{"compound": "CrZn2Te3", "space_group": "Imm2", "system": "(010) surface, 13.2 Å film", "method": "DFT-PBE", "work function Φ [eV]": 4.79}
{"compound": "(10-10)-oriented hexagonal LiI surface", "system": "11.9 Å thick film", "method": "DFT-PBE", "surface energy σ [J/m^2]": 0.11}